First-principles data

Within Boltzmann equation in PET-MAD, on a structure that the potential relaxed and DFT didn't, monoclinic RuPSe (P21/c) (temperature: 300) is found to have an isotropic average of the lattice thermal conductivity κl at 300 K from MLP-based BTE calculations of 23.67 W/(m·K), a phonon thermal conductivity in the direction of highest conductivity at 300 K from Boltzmann transport calculations with an ML potential of 26.06 W/(m·K), a min. principal κL (300 K, BTE, MLIP) of 20.1 W/(m·K), a ratio of maximum to minimum directional lattice thermal conductivity at 300 K from the Boltzmann transport equation with a machine learning interatomic potential of 1.30, a MLIP-BTE average κ_lat at 300 K with no isotope scattering of 25.91 W/(m·K) and a MLIP-predicted mean relative line width of the phonon modes at 300 K from the Peierls-Boltzmann equation of 0.3 %.

BaAg2P4 (Fddd) (temperature: 300) was studied in Boltzmann equation in PET-MAD, on a structure that the potential relaxed and DFT didn't, where its isotropic average of the lattice thermal conductivity κl at 300 K from MLP-based BTE calculations equals 0.87 W/(m·K), its phonon thermal conductivity in the direction of highest conductivity at 300 K from Boltzmann transport calculations with an ML potential equals 1.29 W/(m·K), its min. principal κL (300 K, BTE, MLIP) equals 0.21 W/(m·K), its ratio of maximum to minimum directional lattice thermal conductivity at 300 K from the Boltzmann transport equation with a machine learning interatomic potential equals 6.02, its MLIP-BTE average κ_lat at 300 K with no isotope scattering equals 0.87 W/(m·K) and its MLIP-predicted mean relative line width of the phonon modes at 300 K from the Peierls-Boltzmann equation equals 7.4 %.

Within Boltzmann equation in PET-MAD, on a structure that the potential relaxed and DFT didn't, CsSc2In3Te8 (C2/m) (temperature: 300) is found to have an isotropic average of the lattice thermal conductivity κl at 300 K from MLP-based BTE calculations of 0.46 W/(m·K), a phonon thermal conductivity in the direction of highest conductivity at 300 K from Boltzmann transport calculations with an ML potential of 0.67 W/(m·K), a min. principal κL (300 K, BTE, MLIP) of 0.32 W/(m·K), a ratio of maximum to minimum directional lattice thermal conductivity at 300 K from the Boltzmann transport equation with a machine learning interatomic potential of 2.13, a MLIP-BTE average κ_lat at 300 K with no isotope scattering of 0.46 W/(m·K) and a MLIP-predicted mean relative line width of the phonon modes at 300 K from the Peierls-Boltzmann equation of 6.6 %.

Within Boltzmann equation in PET-MAD (on a structure that the potential relaxed and DFT didn't), CrVO4-type indium orthophosphate (Cmcm) (temperature: 300) is found to have an isotropic average of the lattice thermal conductivity κl at 300 K from MLP-based BTE calculations of 8.20 W/(m·K), a phonon thermal conductivity in the direction of highest conductivity at 300 K from Boltzmann transport calculations with an ML potential of 11.10 W/(m·K), a min. principal κL (300 K, BTE, MLIP) of 6.40 W/(m·K), a ratio of maximum to minimum directional lattice thermal conductivity at 300 K from the Boltzmann transport equation with a machine learning interatomic potential of 1.74, a MLIP-BTE average κ_lat at 300 K with no isotope scattering of 8.30 W/(m·K) and a MLIP-predicted mean relative line width of the phonon modes at 300 K from the Peierls-Boltzmann equation of 1.9 %.

Within Boltzmann equation in PET-OMat, on a structure that the potential relaxed and DFT didn't, tetragonal Li2Ce3P2O4 (I4/mmm) (temperature: 300) is found to have an isotropic average of the lattice thermal conductivity κl at 300 K from MLP-based BTE calculations of 6.67 W/(m·K), a phonon thermal conductivity in the direction of highest conductivity at 300 K from Boltzmann transport calculations with an ML potential of 8.97 W/(m·K), a min. principal κL (300 K, BTE, MLIP) of 2.05 W/(m·K), a ratio of maximum to minimum directional lattice thermal conductivity at 300 K from the Boltzmann transport equation with a machine learning interatomic potential of 4.38, a MLIP-BTE average κ_lat at 300 K with no isotope scattering of 6.84 W/(m·K) and a MLIP-predicted mean relative line width of the phonon modes at 300 K from the Peierls-Boltzmann equation of 1.8 %.

Within Boltzmann equation in PET-MAD, on a structure that the potential relaxed and DFT didn't, tetragonal Cs2PbTe5 (I4/mcm) (temperature: 300) is found to have an isotropic average of the lattice thermal conductivity κl at 300 K from MLP-based BTE calculations of 0.34 W/(m·K), a phonon thermal conductivity in the direction of highest conductivity at 300 K from Boltzmann transport calculations with an ML potential of 0.42 W/(m·K), a min. principal κL (300 K, BTE, MLIP) of 0.30 W/(m·K), a ratio of maximum to minimum directional lattice thermal conductivity at 300 K from the Boltzmann transport equation with a machine learning interatomic potential of 1.38, a MLIP-BTE average κ_lat at 300 K with no isotope scattering of 0.34 W/(m·K) and a MLIP-predicted mean relative line width of the phonon modes at 300 K from the Peierls-Boltzmann equation of 5.6 %.

orthorhombic lithium beryllium silicate (Li2BeSiO4) (Pmn21) (temperature: 300) was studied in Boltzmann equation in PET-MAD, on a structure that the potential relaxed and DFT didn't, where its isotropic average of the lattice thermal conductivity κl at 300 K from MLP-based BTE calculations equals 38.31 W/(m·K), its phonon thermal conductivity in the direction of highest conductivity at 300 K from Boltzmann transport calculations with an ML potential equals 47.78 W/(m·K), its min. principal κL (300 K, BTE, MLIP) equals 22.73 W/(m·K), its ratio of maximum to minimum directional lattice thermal conductivity at 300 K from the Boltzmann transport equation with a machine learning interatomic potential equals 2.10, its MLIP-BTE average κ_lat at 300 K with no isotope scattering equals 39.32 W/(m·K) and its MLIP-predicted mean relative line width of the phonon modes at 300 K from the Peierls-Boltzmann equation equals 0.6 %.

Within Boltzmann equation in PET-MAD, on a structure that the potential relaxed and DFT didn't, monoclinic strontium orthogermanate (Sr2GeO4) (P21/c) (temperature: 300) is found to have an isotropic average of the lattice thermal conductivity κl at 300 K from MLP-based BTE calculations of 1.97 W/(m·K), a phonon thermal conductivity in the direction of highest conductivity at 300 K from Boltzmann transport calculations with an ML potential of 2.40 W/(m·K), a min. principal κL (300 K, BTE, MLIP) of 1.58 W/(m·K), a ratio of maximum to minimum directional lattice thermal conductivity at 300 K from the Boltzmann transport equation with a machine learning interatomic potential of 1.52, a MLIP-BTE average κ_lat at 300 K with no isotope scattering of 1.98 W/(m·K) and a MLIP-predicted mean relative line width of the phonon modes at 300 K from the Peierls-Boltzmann equation of 3.3 %.

Within Boltzmann equation in PET-OMat (on a structure that the potential relaxed and DFT didn't), trigonal tricalcium dibismuthide (Ca3Bi2) (P-3m1) (temperature: 300) is found to have an isotropic average of the lattice thermal conductivity κl at 300 K from MLP-based BTE calculations of 1.60 W/(m·K), a phonon thermal conductivity in the direction of highest conductivity at 300 K from Boltzmann transport calculations with an ML potential of 1.70 W/(m·K), a min. principal κL (300 K, BTE, MLIP) of 1.50 W/(m·K), a ratio of maximum to minimum directional lattice thermal conductivity at 300 K from the Boltzmann transport equation with a machine learning interatomic potential of 1.19, a MLIP-BTE average κ_lat at 300 K with no isotope scattering of 1.60 W/(m·K) and a MLIP-predicted mean relative line width of the phonon modes at 300 K from the Peierls-Boltzmann equation of 4.2 %.

Within Boltzmann equation in PET-MAD, on a structure that the potential relaxed and DFT didn't, orthorhombic NaAg2AuO2 (Ibam) (temperature: 300) is found to have an isotropic average of the lattice thermal conductivity κl at 300 K from MLP-based BTE calculations of 2.39 W/(m·K), a phonon thermal conductivity in the direction of highest conductivity at 300 K from Boltzmann transport calculations with an ML potential of 3.19 W/(m·K), a min. principal κL (300 K, BTE, MLIP) of 1.77 W/(m·K), a ratio of maximum to minimum directional lattice thermal conductivity at 300 K from the Boltzmann transport equation with a machine learning interatomic potential of 1.80, a MLIP-BTE average κ_lat at 300 K with no isotope scattering of 2.40 W/(m·K) and a MLIP-predicted mean relative line width of the phonon modes at 300 K from the Peierls-Boltzmann equation of 2.7 %.

Within Boltzmann equation in PET-MAD, on a structure that the potential relaxed and DFT didn't, NaAgO (I4/mmm) (temperature: 300) is found to have an isotropic average of the lattice thermal conductivity κl at 300 K from MLP-based BTE calculations of 5.29 W/(m·K), a phonon thermal conductivity in the direction of highest conductivity at 300 K from Boltzmann transport calculations with an ML potential of 5.42 W/(m·K), a min. principal κL (300 K, BTE, MLIP) of 5.02 W/(m·K), a ratio of maximum to minimum directional lattice thermal conductivity at 300 K from the Boltzmann transport equation with a machine learning interatomic potential of 1.08, a MLIP-BTE average κ_lat at 300 K with no isotope scattering of 5.32 W/(m·K) and a MLIP-predicted mean relative line width of the phonon modes at 300 K from the Peierls-Boltzmann equation of 1.7 %.

Within Boltzmann equation in PET-MAD, on a structure that the potential relaxed and DFT didn't, rhombohedral Ba4Ta2WO12 (R-3m) (temperature: 300) is found to have an isotropic average of the lattice thermal conductivity κl at 300 K from MLP-based BTE calculations of 3.07 W/(m·K), a phonon thermal conductivity in the direction of highest conductivity at 300 K from Boltzmann transport calculations with an ML potential of 3.31 W/(m·K), a min. principal κL (300 K, BTE, MLIP) of 2.58 W/(m·K), a ratio of maximum to minimum directional lattice thermal conductivity at 300 K from the Boltzmann transport equation with a machine learning interatomic potential of 1.28, a MLIP-BTE average κ_lat at 300 K with no isotope scattering of 3.07 W/(m·K) and a MLIP-predicted mean relative line width of the phonon modes at 300 K from the Peierls-Boltzmann equation of 2.2 %.

trigonal CuZnRhO3 (P3m1) (temperature: 300) was studied in Boltzmann equation in PET-MAD, on a structure that the potential relaxed and DFT didn't, where its isotropic average of the lattice thermal conductivity κl at 300 K from MLP-based BTE calculations equals 25.99 W/(m·K), its phonon thermal conductivity in the direction of highest conductivity at 300 K from Boltzmann transport calculations with an ML potential equals 30.84 W/(m·K), its min. principal κL (300 K, BTE, MLIP) equals 16.28 W/(m·K), its ratio of maximum to minimum directional lattice thermal conductivity at 300 K from the Boltzmann transport equation with a machine learning interatomic potential equals 1.89, its MLIP-BTE average κ_lat at 300 K with no isotope scattering equals 26.91 W/(m·K) and its MLIP-predicted mean relative line width of the phonon modes at 300 K from the Peierls-Boltzmann equation equals 0.7 %.

rhombohedral LaZnAsO (R-3m) (temperature: 300) was studied in Boltzmann equation in PET-OMat (on a structure that the potential relaxed and DFT didn't), where its isotropic average of the lattice thermal conductivity κl at 300 K from MLP-based BTE calculations equals 5.00 W/(m·K), its phonon thermal conductivity in the direction of highest conductivity at 300 K from Boltzmann transport calculations with an ML potential equals 6.10 W/(m·K), its min. principal κL (300 K, BTE, MLIP) equals 2.80 W/(m·K), its ratio of maximum to minimum directional lattice thermal conductivity at 300 K from the Boltzmann transport equation with a machine learning interatomic potential equals 2.20, its MLIP-BTE average κ_lat at 300 K with no isotope scattering equals 5.00 W/(m·K) and its MLIP-predicted mean relative line width of the phonon modes at 300 K from the Peierls-Boltzmann equation equals 2.8 %.

monoclinic caesium diuranate (Cs2U2O7) (C2/m) (temperature: 300) was studied in Boltzmann equation in PET-OMat, on a structure that the potential relaxed and DFT didn't, where its isotropic average of the lattice thermal conductivity κl at 300 K from MLP-based BTE calculations equals 1.25 W/(m·K), its phonon thermal conductivity in the direction of highest conductivity at 300 K from Boltzmann transport calculations with an ML potential equals 1.80 W/(m·K), its min. principal κL (300 K, BTE, MLIP) equals 0.62 W/(m·K), its ratio of maximum to minimum directional lattice thermal conductivity at 300 K from the Boltzmann transport equation with a machine learning interatomic potential equals 2.88, its MLIP-BTE average κ_lat at 300 K with no isotope scattering equals 1.26 W/(m·K) and its MLIP-predicted mean relative line width of the phonon modes at 300 K from the Peierls-Boltzmann equation equals 4.6 %.

monoclinic KSn (C2/c) (temperature: 300) was studied in Boltzmann equation in PET-MAD, on a structure that the potential relaxed and DFT didn't, where its isotropic average of the lattice thermal conductivity κl at 300 K from MLP-based BTE calculations equals 0.36 W/(m·K), its phonon thermal conductivity in the direction of highest conductivity at 300 K from Boltzmann transport calculations with an ML potential equals 0.43 W/(m·K), its min. principal κL (300 K, BTE, MLIP) equals 0.29 W/(m·K), its ratio of maximum to minimum directional lattice thermal conductivity at 300 K from the Boltzmann transport equation with a machine learning interatomic potential equals 1.48, its MLIP-BTE average κ_lat at 300 K with no isotope scattering equals 0.36 W/(m·K) and its MLIP-predicted mean relative line width of the phonon modes at 300 K from the Peierls-Boltzmann equation equals 5.8 %.